Formula	Functional	Remark	Result
Fd-3m MgCu2(111) on P-3m1 Ba5Ta4O15(0001)	r2SCAN+rVV10	this method failed a lab check: work of separation	work of separation 1.47 J/m²
P-4m2 AlGaAs2(100) [zincblende (110)] on P42/nmc HgI2(001)	r2SCAN+rVV10	-	work of separation 0.73 J/m²; shortest distance across 2.52 Å; interface dipole -0.15 eV
P-6m2 MoP(0001) on Cmc21 Ag2GeS3(010)	r2SCAN+rVV10	this method failed a lab check: work of separation	work of separation 3.63 J/m²
Cd(0001) on Ni2Si(100) (Co2Si structure)	r2SCAN+rVV10	-	work of separation 2.03 J/m²; work of adhesion (at most twice the metal's surface energy) 0.92 J/m²; contact angle 0 degrees; spacing 1.80 Å